DFT results

According to r2SCAN, ZnHf₅Sb₃ (P6₃/mcm) has a bulk modulus of 129 GPa.
At the r2SCAN+U level, the (11-26) surface of LiVF3 (R3c) (remark: may be polar) shows a surface energy of 0.9 J/m2.
At the Boltzmann equation in r2SCAN+rVV10 level, MgCaSrAs₂ (Cmc2₁) shows a share of the lattice thermal conductivity that is tunnelling between modes at 300 K by the Boltzmann equation in r2SCAN of 4.76 %, a ratio of the best direction's lattice thermal conductivity to the worst's at 300 K by the Boltzmann equation in r2SCAN of 1.60, a lattice thermal conductivity in its worst direction at 300 K by the Boltzmann equation in r2SCAN of 2.26 W/(m K), a mean width of the phonons, as a share of their frequency, at 300 K by the Boltzmann equation in r2SCAN of 1.44 % and a mean lattice thermal conductivity in r2SCAN with dispersion forces at 300 K of 2.83 W/(m K).
At the r2SCAN level, Th5As4Se (Immm) shows a density of 9.47 g/cm³, an energy above competing phases of 2 meV/atom, a cohesive energy of 6.01 eV/atom and a states at Fermi level of 0.57 per eV per atom.
At the AMSET without the carriers' screening of phonons (r2SCAN's bands fitted to HSE06's, with spin-orbit coupling) level, Zn₃CdSe₄ (Pmn2₁) shows a mobility of holes at 600 K by AMSET of 10 cm²/(V s), a peak power factor with holes at 600 K by AMSET of 6.9 μW/(cm K²), a Seebeck coefficient with 10¹⁹ holes per cm³ at 600 K by AMSET of 406 μV/K, a peak figure of merit with holes at 600 K for an assumed lattice of 0.32, a mobility of holes at 600 K by AMSET along the second-best axis of 10 cm²/(V s) and a rate at which polar phonons scatter holes in the pure crystal at 600 K of 189.2 per ps.
At the r2SCAN level, Li3PrS3 (R-3) shows a static dielectric constant of 11.
According to HSE06, LiNbO3-type MgTiO3 (R3c) has a theoretical least direct gap of 5.32 eV. In experiments on MgTiO3 (R-3), the band gap is 3.7 eV (298 K).
According to r2SCAN, PtTe₅ (P3̄m1) has a formation energy of -0.2 eV/atom.
According to r2SCAN, the (001) surface plane of W₃Nb₅ (P4/mmm) has a surface energy of 2.6 J/m2.
At the r2SCAN+U level, Sr6MnSc(BO3)6 (P-1) shows a volume of 12 Å³/atom.
According to r2SCAN, corundum-type Ta₂Mg₄O₉ has a bulk modulus of 163 GPa.
According to r2SCAN, Mo₄Nb₃Ti₂ (P3̄m1) has a bulk modulus of 193 GPa.